Calculated properties

a single Ag adatom on Ru(10-10)
functional: transition-state theory on RPBE with PBEsol's prefactor
remark: the same calculation in r2SCAN+rVV10 missed its lab check on barriers; the program warned about an electronic state; the slab's magnetism may be an artefact
rate per path of hopping in the easiest direction (25 °C): 2.8e+10 s⁻¹
rate per path of hopping in the easiest direction (100 °C): 7.5e+10 s⁻¹

one adsorbed Ni atom on a (110)-oriented W substrate compressed by 1.5% along both in-plane directions
functional: transition-state theory on RPBE with r2SCAN+rVV10's prefactor
remark: not checked against measurements
rate per path of hopping in the easiest direction (25 °C): 30000 s⁻¹
rate per path of hopping in the easiest direction (100 °C): 1e+06 s⁻¹
rate per path of hopping in the easiest direction (250 °C): 5.5e+07 s⁻¹
rate per path of hopping in the easiest direction (400 °C): 5.1e+08 s⁻¹